Crystal, Space group, Theory, B_0 [GPa]
Ga2GeO5, Pnnm, r²SCAN, 132
yttrium tantalum nitride (YTa2N4), Cmcm, r²SCAN, 268
Pb-Bi compound PbBi, P-6m2, r²SCAN, 49
erbium yttrium aluminum oxide (ErYAl2O6), Pmc21, r²SCAN, 214